{"formula": "the intermediate in the aqueous cleavage of the Zr-O bond of Zr(OH)3-OZr(OH)3 (a cluster model of ZrO2) by NH2OH (by its O)", "case": "3 further explicit waters, etchant at 1 mol/L, a path on which the metal first binds the new group; at this point: with the bond whole and a new group other than water on the metal", "xc": "B3LYP-D4/C-PCM", "Zr(central)–O(leaving) bond length [Å]": 2.166}
{"formula": "third transition state for Zr–O bond cleavage in Zr(OH)3-OZr(OH)3 (ZrO2 cluster model) by HF in water", "case": "4 further explicit waters, etchant at 1 mol/L, a path on which the metal first binds the new group; at this point: 2 H transfers", "xc": "B3LYP-D4/C-PCM", "Zr(central)–O(leaving) bond length [Å]": 2.306, "imaginary frequency magnitude [cm^-1]": 696}
{"formula": "first intermediate in the cleavage of the Zr–O bond of the ZrO2 cluster model Zr(OH)F2-OZr(OH)3 by HF2⁻ in water", "case": "3 further explicit waters, etchant at 1 mol/L, a path on which the metal first binds the new group; at this point: with the bond whole and a new group other than water on the metal", "xc": "B3LYP-D4/C-PCM", "Zr(central)–O(leaving) bond length [Å]": 2.145}